Simulation summary

compound	space group	functional	elastic tensor component C33 [GPa]	elastic tensor component C44 [GPa]	Poisson's ratio (Voigt–Reuss–Hill average)	speed of sound (longitudinal, polycrystalline) [km s⁻¹]	transverse elastic wave velocity in the polycrystal [km s⁻¹]	Debye temperature from elastic constants [K]
NiCuIn4	P4/mmm	HSE06	126.5	42.43	0.280	4.010	2.217	269.6
Ti2NiAl3	R-3m	PBEsol	271.4	92.79	0.215	7.705	4.643	626.1